First-principles data

Q: What does DD-r2SCAN give for the H_i–Ti_Hf complex in monoclinic HfO2 (in its lowest form at each charge) (remark: the pair may not be bound; not checked against measurements)?
A: The relaxation volume at charge -2, Fermi level at the top of the valence band is 4.2 Å³ and the relaxation volume in charge state -2 with the Fermi level at the conduction band minimum is 1.7 Å³.

Task: estimate the DD-r2SCAN result for the V_C–As_Si complex in 4H-SiC in P6_3mc (in its lowest form at each charge) (remark: not checked against measurements).
Answer: V_rel (q = 0) 1.4 Å³, rate of change of formation energy with (001) in-plane biaxial tensile strain at charge 0 11 meV/%, dE_f/dε for uniaxial stress ∥ [100] (ε > 0 in tension, q = 0, min. over orientations) -71 meV/% and highest slope of formation energy vs. tensile strain among defect orientations, uniaxial stress along [100], charge 0 156 meV/%